Simulation summary

Compound & Symmetry & Case & Method & Ionization energy [eV] \\
\hline
Na$_{5}$GaGe$_{2}$ & #11 & (100)-oriented surface, 11.1 Å slab & HSE06 hybrid DFT & 2.58 \\